{"compound": "Zn2TeS", "space_group": "Cm", "method": "r²SCAN", "lattice contribution to the thermal conductivity along a at room temperature (Boltzmann transport, r2SCAN functional) [W/(m·K)]": 10.27, "b-axis κl at room temperature obtained by solving the BTE with the r²SCAN functional [W/(m·K)]": 12.24, "lattice thermal conductivity along [001] at room temperature obtained by solving the BTE with r2SCAN force constants [W/(m·K)]": 10.40, "r2SCAN BTE mean free path Λ50 at 50% thermal conductivity accumulation at room temperature [nm]": 165.5, "isotope-pure κph at room temperature, averaged over directions (BTE, r2SCAN) [W/(m·K)]": 11.42, "four-phonon scattering rate of heat-carrying phonons normalized to their total rate at room temperature (Boltzmann equation, r2SCAN functional) [%]": 15.1}